Calculated properties

With ωB97X-D3(BJ), we obtain for gaseous SeCl(OtBu) (name: (tert-butoxo)chloroselenium) a Hirshfeld atomic charge of Se of 0.19 e, a Hirshfeld atomic charge of Cl of -0.12 e and a q_Hirshfeld(OtBu) of -0.07 e.